compound; case; theory; remark; leading-edge position of the O K-edge XAS at σ_abs = 0.25 Mb [eV]; O K-edge XAS intensity-weighted average energy (IWAE, 528–548 eV) [eV]; energy of the 1st of 2 peaks in the oxygen K-edge X-ray absorption spectrum [eV]; position of the 2nd of 2 oxygen K-edge absorption peaks [eV]
amorphous InGaZnO4; "O atom (of a hydroxyl; neighbours Ga at 1.88 Å (which has 4 O), Zn at 2.10 Å (5 O), Zn at 2.23 Å (5 O); H at 0.973 Å; 0.97 Å from the defect) at interstitial H (charge +1; as a hydroxyl; nearest metals Ga at 2.4 Å, Zn at 2.5 Å, Zn at 2.7 Å, Zn at 2.8 Å and Ga at 2.9 Å), 1 eV broadening, energy scale calibrated to ZnO's measured peak"; r2SCAN with a full core hole; "such values missed their lab check; a learned potential made the glass; includes a lasting rearrangement of the glass"; 534.19; 539.47; 536.9; 540.0